Formula; Space group; Case; Method; Electrical resistivity due to phonon scattering at 77 K in the Ziman approximation, using r2SCAN with any correction for spin-orbit interaction [μΩ cm]
Ta-W compound TaW₃; Fm3̄m; -; the Boltzmann equation for a metal (r2SCAN, scaled by Ziman's formula, with PBEsol's spin-orbit correction); 0.67
hafnium zirconium aluminum carbide Hf₄ZrAl₃C₇; P3m1; -; the Boltzmann equation for a metal (r2SCAN, scaled by Ziman's formula, with PBEsol's spin-orbit correction); 2.87
La-Pd-Au compound La₃Pd₇Au₂; P4/mmm; spin-orbit: if heavy; the Boltzmann equation for a metal (r2SCAN, scaled by Ziman's formula, with PBEsol's spin-orbit correction); 1.13
Sc₅As₄Te; Immm; -; the Boltzmann equation for a metal (r2SCAN, scaled by Ziman's formula, with PBEsol's spin-orbit correction); 2.35
inverse perovskite Lu₃InN; -; spin-orbit: if heavy; the Boltzmann equation for a metal (r2SCAN, scaled by Ziman's formula, with PBEsol's spin-orbit correction); 3.83
Pt-Zn-Ga compound Pt₃Zn₂Ga; Pmmm; spin-orbit: if heavy; the Boltzmann equation for a metal (r2SCAN, scaled by Ziman's formula, with PBEsol's spin-orbit correction); 1.43
lanthanum indium bismuth antimonide LaInBiSb; C2/m; spin-orbit: if heavy; the Boltzmann equation for a metal (r2SCAN, scaled by Ziman's formula, with PBEsol's spin-orbit correction); 11.91
Hf₃C₂O; P3̄m1; spin-orbit: if heavy; the Boltzmann equation for a metal (r2SCAN, scaled by Ziman's formula, with PBEsol's spin-orbit correction); 2.27
scandium bismuth antimonide Sc₃BiSb₂; P3̄m1; spin-orbit: if heavy; the Boltzmann equation for a metal (r2SCAN, scaled by Ziman's formula, with PBEsol's spin-orbit correction); 3.09
hafnium beryllium boride Hf₂BeB₃; P6/mmm; -; the Boltzmann equation for a metal (r2SCAN, scaled by Ziman's formula, with PBEsol's spin-orbit correction); 0.89
Hf₃B₂N₂; R3̄m; spin-orbit: if heavy; the Boltzmann equation for a metal (r2SCAN, scaled by Ziman's formula, with PBEsol's spin-orbit correction); 1.69
Y₄Sb₃Te₅; P4̄2m; -; the Boltzmann equation for a metal (r2SCAN, scaled by Ziman's formula, with PBEsol's spin-orbit correction); 4.40
Ta5Ru3; Im-3m; spin-orbit: if heavy; the Boltzmann equation for a metal (r2SCAN, scaled by Ziman's formula, with PBEsol's spin-orbit correction); 6.18
Mg-Ir-Al compound MgIr₈Al₇; Pm3̄m; spin-orbit: if heavy; the Boltzmann equation for a metal (r2SCAN, scaled by Ziman's formula, with PBEsol's spin-orbit correction); 0.25
lutetium scandium telluride LuScTe₂; P3̄m1; spin-orbit: if heavy; the Boltzmann equation for a metal (r2SCAN, scaled by Ziman's formula, with PBEsol's spin-orbit correction); 9.28
magnesium hafnium nitride Mg₂HfN₂; R3̄m; spin-orbit: if heavy; the Boltzmann equation for a metal (r2SCAN, scaled by Ziman's formula, with PBEsol's spin-orbit correction); 0.91
ε-Cu₃Sn; Pmmn; -; the Boltzmann equation for a metal (r2SCAN, scaled by Ziman's formula, with PBEsol's spin-orbit correction); 1.20
Ta-Nb-Re compound Ta₂NbRe₂; I4/mmm; spin-orbit: if heavy; the Boltzmann equation for a metal (r2SCAN, scaled by Ziman's formula, with PBEsol's spin-orbit correction); 0.62
calcium platinum boride CaPt₂B; P6₂22; spin-orbit: if heavy; the Boltzmann equation for a metal (r2SCAN, scaled by Ziman's formula, with PBEsol's spin-orbit correction); 11.42